At the optB86b-vdW on r2SCAN geometries level, dissolved Na in MoN [Pnma] (rich limits set by the pure elements or spontaneous vacancies, ignoring other compounds) (remark: not checked against measurements; the perfect host can distort, which makes this less sure; this route is in doubt) shows an equilibrium activation energy of diffusion as an interstitial, from its most stable site (Mo-rich) of 9.13 eV and an equilibrium activation energy of diffusion as an interstitial, from its most stable site (N-rich) of 10.21 eV.
According to r2SCAN ΔSCF on r2SCAN+rVV10 geometries, a surface O atom (bonded to H and Zr; 0.8 Å above the adsorbate-free surface's top heavy atom) beside intact adsorbed Ti(NMe2)4 on OH-terminated m-ZrO2(-111) (4.5 bridging OH nm⁻²) (surface coverage 0.75 nm⁻²) (remark: its lab check passed, but had no case like this; a bond of the surface opens) has a core-level O 1s binding energy (from the vacuum level of the adsorbate-free surface, calibrated to one measured line) of 535.05 eV, a core-level O 1s binding-energy shift (relative to the substrate's own line) of 0.39 eV, an initial-state part of the O 1s shift (relative to the substrate's own line) of -0.64 eV and a final-state (screening) part of the O 1s shift (relative to the substrate's own line) of 1.03 eV.